We ran LAK on r2SCAN geometries on a Zn atom (bonded to 4 O at 1.88 to 2.11 Å) in amorphous InGaZnO4 of low density (5.53 g/cm³) (defect-free, quenched sample 5) (remark: such values missed their lab check; a learned potential made the glass) and found that its quadrupole coupling C_Q of ⁶⁷Zn is -28.5 MHz. We ran r²SCAN on tetragonal (P42/nmc) ZrO2 with Y on 12.5% of the cation sites and F on 6.25% of the anion sites (stress-free, one quasi-random Zr28Y4O60F4 cell) (remark: not checked against measurements; the tetragonal cell is distorted, and is tetragonal only on average) and found that its mean optical permittivity is 4.80. We ran r2SCAN on HSE06 geometries on a missing zinc atom neighboring a gallium dopant on a zinc site in wurtzite zinc oxide (charge 0, spin 1/2, about C1 symmetry, nucleus: O with 3 Zn at 2.00 to 2.01 Å, with the most spin) (remark: in a test radical the isotropic part was over 25% off the all-electron value) and found that its isotropic ¹⁷O hyperfine coupling a is -67.0 MHz and its axial ¹⁷O hyperfine coupling b (A∥ = a + 2b) is -80.5 MHz. We ran ωB97M-V/SMD//B3LYP-D4 on the second transition state in the aqueous cleavage of the Si-C bond of SiF3-CH3 (a cluster model of a low-k organosilicate) by water (helped by ethylenediamine) (3 further explicit waters, etchant at 1 mol/L, associative path; at this point: Si-O forms and H transfer) and found that its Si-C Wiberg bond order (bond to the leaving group) is 0.71, its intrinsic atomic orbital charge on the central Si is 1.84 e, its intrinsic atomic orbital charge on the leaving C is -0.92 e and its Si-O Wiberg bond order (forming bond) is 0.38. We ran r2SCAN + spin-orbit coupling on hexagonal AlLuPd (P-62m, hexagonal) (at the r2SCAN equilibrium geometry) and found that its ballistic conductance per area (across the (0001) plane) is 0.738 ×10¹⁵ S/m², its ballistic conductance per area (across the (10-10) plane) is 0.431 ×10¹⁵ S/m², its ballistic conductance per area (across the (11-20) plane) is 0.437 ×10¹⁵ S/m² and its ballistic conductance per area (across the (10-11) plane) is 0.732 ×10¹⁵ S/m². When the etch step *WO2 + *F → WO2F(g) (the W is an adatom, and takes F from the terrace) on W(110) with 3.5×10¹⁴ cm⁻² F adsorbed on the terrace (in-plane supercell area: 1.13 nm2) is calculated with rev-vdW-DF2//r2SCAN+rVV10 (remark: not checked against measurements; a higher saddle may lie on the way; the open-shell product is less sure), the overall barrier (largest rise from any state to a later one, desorption included) is 5.20 eV. We ran transition-state theory on r2SCAN on r2SCAN+rVV10 geometries on one H2O molecule in amorphous TiO2 (remark: not checked against measurements; a learned potential made the glass; for the intact gas, which may also react with the glass; uncertain by an order of magnitude or more; a real film may be far more permeable; in some cells the gas reacts beyond the saddle, or a lower path may be missing, or the gas only turns or shifts at the saddle) and found that its log10 of the permeability in mol/(m s Pa) (dilute gas, 200 °C, median over 5 cells) is -35.0 and its log10 of the permeability in mol/(m s Pa) (dilute gas, 400 °C, median over 5 cells) is -29.4. When a Si dangling bond (backed by three N) with P in place of the Si near the interface of Si3N4 on the polar faces of GaN (1.0 Å deep in a-Si3N4 on N-face GaN (000-1), interface 2) is calculated with HSE (remark: one site in one model; one charge is only metastable; the glass itself may hold the carrier; this method missed its lab check), the transition level above valence band of GaN (-1/-2) is 3.99 eV. We ran B2GP-PLYP-D3(BJ)//ωB97X-D3(BJ) on the gas-phase dissociative electron attachment e⁻ + Hacnac → CH3NHC(CH)CH3 + CH3CO⁻ (parent molecule: 4-methylamino-3-penten-2-one) (remark: not checked against measurements) and found that its thermochemical threshold energy at 0 K is 4.29 eV. We ran r²SCAN on orthorhombic B4VY (Pbam, orthorhombic) (unit cell chosen so that c < a < b) and found that its lattice constant a is 6.003 Å, its lattice constant b is 11.620 Å and its lattice constant c is 3.440 Å. When one H2O molecule in hydrogenated a-C containing 36 atom % H (C96H54 supercell) (at one cell's bottleneck, in a ring of 26 C atoms, centred 1.39 Å from the nearest atom of the undisturbed glass, closest contact H to H 1.83 Å, at the transition state) is calculated with r2SCAN+rVV10 (remark: the glass is a bond-switching model; for the intact gas, which may also react with the glass), the harmonic wavenumber of the guest with the glass held still (7th highest mode) is 320 cm-1 and the harmonic wavenumber of the guest with the glass held still (8th highest mode) is 260 cm-1. When interstitial O in amorphous In-Ga-Zn-O with an In:Ga:Zn atomic ratio of 3:2:1 (at a site where it rests at charge 0 as a peroxide ion, with O bonded to In at 2.11 Å, In at 2.34 Å, In at 2.56 Å, and O bonded to In at 2.17 Å, In at 2.26 Å, In at 2.31 Å, Fermi level at the conduction band minimum, against ½O2) is calculated with HSE (remark: a learned potential made the glass; not checked against measurements, and a related check on crystals missed; a single hole may be bound too weakly; one site in one model; includes a lasting rearrangement of the glass), the formation energy (charge -1) is 0.49 eV. We ran scalar-relativistic r2SCAN on a pair of neutral Ar and Fe atoms in vacuum (lowest electronic state identified) and found that its highest occupied orbital energy (1.1 Å apart) is -4.42 eV, its highest occupied orbital energy (1.2 Å apart) is -4.31 eV, its highest occupied orbital energy (1.3 Å apart) is -3.92 eV, its highest occupied orbital energy (1.4 Å apart) is -3.61 eV, its highest occupied orbital energy (1.5 Å apart) is -3.37 eV and its highest occupied orbital energy (1.6 Å apart) is -3.49 eV. When an O atom (bonded to 4 In; 3.78 Å from the defect) at interstitial H (charge +1; as a hydroxyl; nearest metals In at 2.7 Å, In at 2.7 Å, In at 2.8 Å, In at 3.0 Å and In at 3.1 Å) in a-InGaZnO (In:Ga:Zn = 4:1:1) is calculated with HSE06 on r2SCAN geometries (remark: such values missed their lab check; a learned potential made the glass; the structure isn't a minimum in HSE06; includes a lasting rearrangement of the glass), the quadrupole coupling C_Q of ¹⁷O is -1.34 MHz. We ran r2SCAN+rVV10 on Ca-Sn co-doped wurtzite GaN with 8.33% Ca and 8.33% Sn on the cation sites (relaxed lattice parameters and positions (zero stress), one Ga40Ca4Sn4N48 SQS, no configurational averaging) and found that its density is 5.885 g/cm³, its effective polar phonon frequency (perpendicular to c) is 523 cm-1 and its effective polar phonon frequency (along c) is 482 cm-1. We ran r2SCAN+rVV10//rev-vdW-DF2 on RuF3 adsorbed on Al-terminated RuAl(100) precovered with 4.7 I per nm² (1.07 nm² cell) (remark: the same calculation in rev-vdW-DF2 missed its lab check on clean surfaces) and found that its adsorption energy (negative if bound) is -6.69 eV.